Simulation summary

At the r²SCAN level, V_O near the a-SiO2/β-Ga2O3(-201) interface (6.1 Å from interface 1 on the β-Ga2O3 side, 4-fold Ga-coordinated site) (remark: one site in one model; shallow levels aren't counted) shows a stable charge with the Fermi level at the VBM of β-Ga2O3 of 2 e and a stable charge with the Fermi level at the CBM of β-Ga2O3 of 0.00 e.